Simulation summary

Crystal  Space group  Case  Method  Remark  Result
Ge–Ge bond-breaking reaction of N(CH3)4⁺/OH⁻ with Ge(GeH3)2(OH)-GeH3, a cluster model for germanium, in water  -  3 further explicit waters, etchant at 1 mol/L, its parts already together, direct path with no adduct  PBE0-D3(BJ)/SMD//B3LYP-D4  this method missed its lab check; no saddle was found, so a constrained structure stands in for it  ΔG‡ of the first step (concerted Ge–O formation and Ge–Ge cleavage) measured from the separated reactants at 25 °C 73.1 kJ mol⁻¹
loss of one H atom from adsorbed CH3CH2CH2CH2 to the Rh(100) surface, leaving CH3CH2CH2CH* and H*  -  -  harmonic transition-state theory on optB88-vdW//rev-vdW-DF2  the same calculation in rev-vdW-DF2 missed its lab check on barriers  log10(k_1/s⁻¹), forward step, T = 200 °C 9.9; log10(k_1/s⁻¹), forward step, T = 300 °C 10.5; log10(k_1/s⁻¹), forward step, T = 400 °C 10.9; log10 of the reverse rate constant in s⁻¹ at 300 °C, per site at unit coverages 8.1
zinc-blende GaAs  F-43m  Se on As's site next to a vacancy of As, net spin 1 μB at charge -1 and 0 μB at charge -2, in a metastable form at charge -1  r2SCAN meta-GGA  one charge is never the lowest (negative U); the same atoms are lower as another defect; it has rearranged away from the named sites; such barriers missed their lab check, and real ones can be far lower  classical thermal barrier for electron capture from the 1D configuration-coordinate model, starting charge state -1 0.20 eV; E_b (Marcus), electron capture, q = -1 0.45 eV; hole capture barrier from Marcus theory (initial charge state -2) 0.39 eV
clean (111) surface of iridium  -  surface Ir atom (bonded to 9 Ir, and to C of the adsorbate; 0.1 Å above the adsorbate-free surface's top heavy atom) beside the adsorbed product of the step Ru(EtCp)2 → Ru(EtCp)* + EtCp*, coverage 0.98 per nm²  PBEsol ΔSCF on r2SCAN+rVV10 geometries  its lab check passed, but had no case like this; the product may have lower forms  Ir 4f7/2 core-level binding energy relative to E_F (calibrated against one experimental peak) 60.50 eV; Ir 4f7/2 chemical shift referenced to the substrate's own Ir 4f7/2 line -0.31 eV
(111) face of bare nickel  -  ordered monolayer of the thiol C12H23F3S (R-SH → RS* + ½ H2, R = 12,12,12-trifluorododecyl), 3.21 molecules per nm², 1 per cell  rev-vdW-DF2  not checked against measurements  energy of reaction per attached molecule starting from the unfunctionalised substrate and the gas (negative if downhill) -2.70 eV; ΔE_rxn per unit area (vs uncoated surface + gas, negative if exothermic) -8.7 eV/nm²; substrate workfunction (WF) before SAM deposition 5.38 eV
Co  P63/mmc  free-standing 0.79 nm thick (0001) film, 4 atomic layers, with 9.6 O atoms/nm² adsorbed in an ordered layer on the top face, 300 K, current along [1-100]  RPBE on rescaled PBEsol geometries  not checked against measurements  Sharvin conductance per unit width 9.04 G₀/nm; ballistic conductance normalised to cross-sectional area 0.862 ×10¹⁵ S/m²; specific ballistic conductance (G/A) divided by its bulk value 0.833; ratio of electrical conductivity to that of the bulk for a common constant relaxation time 0.584; ratio of majority-spin to total ballistic conductance 36 %
atomic Ir adsorbed on Al/Ir-terminated IrAl(110) precovered with 6.8 Al(CH3) per nm²  -  1.02 nm² cell  rev-vdW-DF2  this method missed its lab check on clean surfaces; the layer rearranges into a higher form than its reference, and a lower one may exist  ΔE_form vs. Ir(s) -0.43 eV; ΔE_ads relative to the clean surface (positive = weaker adsorption) -2.13 eV
baddeleyite-type HfO2  -  complex of Hf-site Sr and Hf-site Ta, in its lowest form at each charge  HSE06 hybrid DFT  the supercell may bias an open shell's anisotropy; not checked against measurements  change in charged-state formation energy at E_F = VBM, q = -2, hydrostatic ΔV/V = -1.5% 239 meV; change in charged-state formation energy at E_F = VBM, q = -2, hydrostatic ΔV/V = +1.5% -224 meV; formation enthalpy change of the defect in charge state -2 with -2% equibiaxial strain in the (001) plane, Fermi energy at the valence-band edge 617 meV; formation enthalpy change of the defect in charge state -2 with +2% equibiaxial strain in the (001) plane, Fermi energy at the valence-band edge -543 meV; strain-induced shift in formation energy for charge state q = -2 with E_F at the valence band maximum, uniaxial stress along [100], ε = -1% 149 meV; strain-induced shift in formation energy for charge state q = -2 with E_F at the valence band maximum, uniaxial stress along [100], ε = +1% -155 meV